Simulation summary

grain boundary diffusion of Mo along the Σ3(112)[1-10] symmetric tilt boundary of fcc Rh by r²SCAN (remark: this method missed its lab check) -> activation energy including any defect formation (along [1-10]) 2.69 eV, activation energy including any defect formation (along [11-1]) 2.82 eV, activation energy in the easiest direction minus the bulk's -1.24 eV, activation energy in the easiest direction minus the bulk's, plus the segregation energy -1.30 eV
Zr grain boundary diffusion along the Σ9 (221)[1-10] symmetric tilt boundary in fcc Cu by r²SCAN (remark: this method missed its lab check) -> activation energy including any defect formation (along [1-10]) 0.92 eV
Ti diffusion along the Σ5 (001) twist grain boundary in fcc Ir by r²SCAN (remark: this method missed its lab check) -> activation energy including any defect formation (along [310]) 2.76 eV, activation energy including any defect formation (along [-130]) 2.78 eV, activation energy in the easiest direction minus the bulk's -1.67 eV, activation energy in the easiest direction minus the bulk's, plus the segregation energy -1.86 eV